Calculated properties

With HSE06 on r²SCAN geometries, we obtain for silicon-doped BP (F-43m) with a dopant concentration of 6.7×10²⁰ atoms/cm³ (1.56% of the boron replaced) (neutral dopants arranged periodically, fixed undoped r2SCAN cell, without spin-orbit interaction) (remark: this method missed its lab check) a calculated ΔE<sub>g</sub> (undoped host, same electron density, jellium background) of -0.021 eV, an optical effective mass for the same electron doping modelled by a uniform neutralising background instead of dopants of 0.368 m_e and an unscreened free-carrier plasma energy of the undoped crystal with as many electrons and a uniform neutralising background of 1.58 eV.

With r2SCAN, we obtain for V-substituted SiGe (F-43m, Ge-site dopant fraction 6.25%, dopant concentration 1.5×10²¹ cm⁻³) (chemically ordered alloy, periodic neutral impurities, r2SCAN lattice of the undoped host, spin-orbit coupling neglected) (remark: the same calculation in HSE06 missed its lab check) a calculated band gap change of the undoped host at the same hole concentration in a jellium background of 0.032 eV, an optical mass of the pristine host at the same hole density with compensating jellium of 0.349 m_e and an unscreened plasma energy of the pristine host with as many holes and a uniform compensating background charge of 2.41 eV.

With TASK on r²SCAN geometries, we obtain for orthorhombic Pmc2₁ MgZnO<sub>2</sub> with Ga at 1.3×10²¹ cm⁻³ on 6.25% of Zn sites (chemically ordered alloy, periodic neutral impurities, r2SCAN lattice of the undoped host, spin-orbit coupling neglected) (remark: the same calculation in HSE06 missed its lab check) a calculated ΔE<sub>g</sub> (undoped host, same electron density, jellium background) of -0.095 eV, an upward shift of the absorption onset energy (pristine host, same electron density, uniform neutralising background) of 0.948 eV, an optical effective mass for the same electron doping modelled by a uniform neutralising background instead of dopants of 0.512 m_e and an unscreened free-carrier plasma energy of the undoped crystal with as many electrons and a uniform neutralising background of 1.89 eV.

With LAK on r²SCAN geometries, we obtain for crystalline InGaZnO<sub>4</sub> (R3m) at a substitutional Sb doping level of 3.1×10²¹/cm³ (Zn-site fraction 25%) (crystal with distinct Ga and Zn layers, neutral supercell doping, frozen undoped r2SCAN lattice, site point group 1, scalar-relativistic (no SOC)) (remark: the same calculation in HSE06 missed its lab check; the host is distorted throughout the cell; another form is close in energy, and other methods may prefer it) a calculated ΔE<sub>g</sub> (undoped host, same electron density, jellium background) of 0.034 eV, an upward shift of the absorption onset energy (pristine host, same electron density, uniform neutralising background) of 2.003 eV, an optical effective mass for the same electron doping modelled by a uniform neutralising background instead of dopants of 0.644 m_e and an unscreened free-carrier plasma energy of the undoped crystal with as many electrons and a uniform neutralising background of 2.56 eV.